DFT results

* niobium arsenide (NbAs) (space group R3m), fixed ZrAs cell: LAK mean density of states in a window of roughly ±0.2 eV centred on E_F 1.095 states/eV per atom, mean Fermi speed 2.871 10⁵ m/s
* Sc-Ta-Ir compound ScTaIr₂ (space group Pm): SG4 mean density of states in a window of roughly ±0.2 eV centred on E_F 0.639 states/eV per atom, mean Fermi speed 4.481 10⁵ m/s